Simulation summary

Crystal & Space group & Method & Remark & Energy of mixing from InAs and GaAs in the P63mc structure [meV/atom] \\
\hline
InGa5As6 & P31m & hybrid DFT (HSE06) & doubtful: it includes the strain energy of another functional's geometry & 8.370 \\